Within r²SCAN, the NaCl-type calcium telluride(100) surface is found to have a surface formation energy of 0.3 J/m^2. Within HSE, monoclinic MoVLiO6 (Cm) is found to have a calculated energy gap of 4.2 eV.